With DFT (r2SCAN), we obtain for SnRuPb2O6 in I4/m (remark: doubtful: it includes the strain energy of another functional's geometry) an E_f of -1.38 eV atom⁻¹.
Calculations on GaIn3Se3S in P3m1 ((0001) plane strained biaxially by -4.5%, remaining dimensions unchanged) with DFT (LDA) yield a strain energy E_s of 38.29 meV per atom and an average of the two in-plane principal stresses (tension taken as positive) of -5.696 GPa.
With GFN1-xTB (tight binding), we obtain for Mo3WSe8 in Pmm2 (applied [100]–[010] shear of +2.4%) a calculated minimum direct energy gap of 1.237 eV.
Calculations on RuCo2NiSi8 in Cmmm (+2% biaxial strain in the (001) plane, other dimensions held) with DFT (PBEsol) yield an average nearest-neighbor distance ⟨d_NN⟩ of 2.348 Å, a minimum distance from Co to its nearest neighbors of 2.323 Å and a longest Co bond length in the first coordination shell of 2.365 Å.
With DFT (PBEsol), we obtain for a sheet of H4MgCdO4 a CBM effective mass of 0.53 mₑ.
With SevenNet-l3i5 (machine-learned potential), we obtain for Ni2CoFeB4 in Pm (uniaxial strain ε = -2.4% along [100]) a strain energy E_s of 3.483 meV per atom and a tension-positive uniaxial stress of -5.827 GPa.
With SevenNet-l3i5 (machine-learned potential), we obtain for GaAgSeTe in P-6m2 (remark: doubtful: it includes the strain energy of another functional's geometry) an E_f of -0.07 eV atom⁻¹.
With DFT (LDA), we obtain for GeSi7 in Pmm2 (applied [100]–[010] shear of +1.5%) a hole conductivity effective mass (directional harmonic mean) of 0.213 mₑ, a strain energy E_s of 0.695 meV per atom and a shear stress of 0.750 GPa.